First-principles data

Crystal  Case  Functional  Remark  Result
α-cristobalite SiO2(101) surface with a single-silanol density of 4.9 nm⁻²  reaction O-AlMe(OiPr)* + OH → O-Al(OH)(OiPr)* + Me (ligand's substitution by a radical; following O-H* + AlMe2(OiPr) → O-AlMe(OiPr)* + CH4; the grafted Al is bonded to one O and one OH of the surface), 1.63 nm² cell  ωB97M-V//r²SCAN+rVV10 with a CCSD(T) cluster correction  not checked against measurements; a barrierless path may exist; an electron probably moves on adsorption; the saddle may be that of another motion; the surface has already gained unpaired spins  forward reaction barrier from the adsorbed state 0.34 eV
Si(100)-(2×1):H (one H per dimer atom)  reaction Si-H* + PO(OMe)3 → Si-PO(OMe)2* + MeOH (ligand exchange on a hydrogen-ended surface), 1.18 nm² cell  HSE06-D3(BJ)//r²SCAN+rVV10  not checked against measurements  barrier height ΔE‡ referenced to the adsorbed reactant state 2.77 eV; ΔE‡ relative to separated reactants 2.18 eV; reverse barrier height measured from the adsorbed product state 2.29 eV; overall barrier Eb (biggest climb from any state to a downstream state, up to and including desorption) 2.77 eV
H-terminated Ge(111) (one H per surface Ge atom)  etch step (*Ge)Ge(OH)3 + HF(g) → *GeH + GeF(OH)3(g) (HF breaking the last Ge-Ge back bond; once the site has reacted with 2 H2O), 1.25 nm² cell  HSE06-D3(BJ)//r²SCAN+rVV10  r2SCAN+rVV10 missed its lab check on barriers  ΔE‡ relative to the adsorbed reactants 2.11 eV; E(TS) − E(separated reactants) 1.60 eV
β-phase Si3N4(0001) with surface densities of 6.0 nm⁻² for fluorine and 6.0 nm⁻² for NH  ligand transfer F* + Hhfac → hfac* + HF, which hands hfac to a top Si atom (originally bonded to 3 N and 1 F), 1.50 nm² cell  rev-vdW-DF2//r²SCAN+rVV10  r2SCAN+rVV10 missed its lab check on barriers  intrinsic barrier from the adsorbed state 2.12 eV; energy of the transition state relative to the isolated reactants 1.66 eV; activation energy of the reverse reaction, measured from the adsorbed products 1.14 eV; largest cumulative energy rise from any state to a later one on the reaction and desorption pathway 2.12 eV